{"compound": "BaAuIn2Ge", "space_group": "I4mm, No. 107", "method": "r²SCAN+D3(BJ)", "calculated band gap [eV]": 0.00}
{"compound": "SrAs2O6", "space_group": "C2/m, No. 12", "method": "HSE06 hybrid DFT", "calculated band gap [eV]": 4.09}
{"compound": "graphite (C)", "space_group": "P63/mmc", "system": "+3.6% shear strain between [11-20] and [0001]", "method": "HSE06 hybrid DFT", "calculated band gap [eV]": 0.00, "expt.": "unstrained C (graphite, P63/mmc): band gap 0.0 eV (0 K)"}
{"compound": "AgHg2GaTe4", "space_group": "I-42m, No. 121", "method": "r2SCAN meta-GGA", "remark": "doubtful: the gap is so narrow that the bands may be crossed or inverted", "calculated band gap [eV]": 0.13}